{"compound": "9.7 nm⁻² geminal-silanol α-quartz SiO₂(0001) modified by F replacement of OH at 6.3 nm⁻²", "system": "recoil ejection of SiF2 from the surface, outward-normal kick to SiF₂ (2× Si-O surface bonds, Si at −1.28 Å relative to the highest atom), 1.44 nm² cell area, 0 K, one trajectory, 17.77 eV recoil, fragment comprising the kicked atoms and ligands that remained bound to them, less any that dissociated", "method": "r2SCAN molecular dynamics", "remark": "may be off, as the trajectory didn't conserve energy well", "M_frag (atomic spheres) at 7.51 fs [Bohr magnetons]": 0.00, "M_frag (atomic spheres) at 16.49 fs [Bohr magnetons]": 0.00, "M_frag (atomic spheres) at 26.23 fs [Bohr magnetons]": 0.00, "M_frag (atomic spheres) at 42.73 fs [Bohr magnetons]": 0.00, "M_frag (atomic spheres) at 84.73 fs [Bohr magnetons]": 0.00, "M_frag (atomic spheres) at 200.23 fs [Bohr magnetons]": 0.00}
{"compound": "initially clean Al(100) surface with Cl at a coverage of 18.9 × 10¹⁴ cm⁻²", "system": "recoil ejection of AlCl2 from the surface, outward-normal kick to AlCl₂ (2× Al-Cl surface bonds, Al at −1.30 Å relative to the highest atom), 1.27 nm² cell area, 0 K, one trajectory, 2.353 eV recoil, fragment comprising the kicked atoms and ligands that remained bound to them, less any that dissociated", "method": "r2SCAN molecular dynamics", "remark": "may be off, as the trajectory didn't conserve energy well", "M_frag (atomic spheres) at 27.34 fs [Bohr magnetons]": 0.00, "M_frag (atomic spheres) at 58.51 fs [Bohr magnetons]": 0.00, "M_frag (atomic spheres) at 105.25 fs [Bohr magnetons]": 0.00, "M_frag (atomic spheres) at 362.38 fs [Bohr magnetons]": 0.00, "M_frag (atomic spheres) at 557.17 fs [Bohr magnetons]": 0.00, "M_frag (atomic spheres) at 716.89 fs [Bohr magnetons]": 0.00}
{"compound": "amorphous HfO2 with 6.7 OH per nm²", "system": "recoil ejection of Hf(OH) from the surface, kick along the outward normal to the group Hf(OH) as a whole, which has 6 Hf-O bonds to the surface and whose Hf lies 2.22 Å below the highest atom, 1.19 nm² cell at 0 K, one trajectory after a recoil of 14.71 eV, the departing fragment being the kicked atoms with any ligands that hung on them, less any that have broken away", "method": "r2SCAN molecular dynamics", "remark": "may be off, as the trajectory didn't conserve energy well; a learned potential made the glass", "M_frag (atomic spheres) at 146.52 fs [Bohr magnetons]": 0.00, "M_frag (atomic spheres) at 181.93 fs [Bohr magnetons]": 0.00, "M_frag (atomic spheres) at 214.24 fs [Bohr magnetons]": 0.00, "M_frag (atomic spheres) at 248.78 fs [Bohr magnetons]": 0.00}
{"compound": "initially clean Cu(111) surface with H at a coverage of 1.5 × 10¹⁴ cm⁻²", "system": "recoil ejection of Cu from the surface, kick along the outward normal to the Cu atom, which has 9 Cu-Cu and 1 Cu-H bonds to the surface and lies 0.96 Å below the highest atom, 0.66 nm² cell at 0 K, one trajectory after a recoil of 4.851 eV, the departing fragment being the kicked atoms with any ligands that hung on them, less any that have broken away", "method": "r2SCAN molecular dynamics", "M_frag (atomic spheres) at 145.99 fs [Bohr magnetons]": 0.00, "M_frag (atomic spheres) at 192.19 fs [Bohr magnetons]": 0.00}
{"compound": "rearranged form of bare β-Si3N4(0001)", "system": "recoil ejection of Si from the surface, kick 25° from the outward normal at a random open azimuth to the Si atom, which has 3 Si-N bonds to the surface and lies 0.66 Å below the highest atom, 1.50 nm² cell at 0 K, one trajectory after a recoil of 19.74 eV, the departing fragment being the kicked atoms with any ligands that hung on them, less any that have broken away", "method": "r2SCAN molecular dynamics", "M_frag (atomic spheres) at 44.63 fs [Bohr magnetons]": 0.31, "M_frag (atomic spheres) at 58.71 fs [Bohr magnetons]": 0.06, "M_frag (atomic spheres) at 76.83 fs [Bohr magnetons]": 0.01, "M_frag (atomic spheres) at 93.91 fs [Bohr magnetons]": 0.21}
{"compound": "monolayer of MoS2, then modified (S replaced by 2 O: 2.9 per nm²)", "system": "recoil ejection of SO from the surface, outward-normal kick to SO (2× S-O surface bonds, S at −0.87 Å relative to the highest atom), 1.40 nm² cell area, 0 K, one trajectory, 2.449 eV recoil, fragment comprising the kicked atoms and ligands that remained bound to them, less any that dissociated", "method": "r2SCAN molecular dynamics", "remark": "may be off, as the trajectory didn't conserve energy well", "M_frag (atomic spheres) at 19.81 fs [Bohr magnetons]": 0.00, "M_frag (atomic spheres) at 40.81 fs [Bohr magnetons]": 0.01, "M_frag (atomic spheres) at 67.81 fs [Bohr magnetons]": 0.00, "M_frag (atomic spheres) at 103.81 fs [Bohr magnetons]": 0.01, "M_frag (atomic spheres) at 163.81 fs [Bohr magnetons]": 0.00, "M_frag (atomic spheres) at 394.8 fs [Bohr magnetons]": 0.00}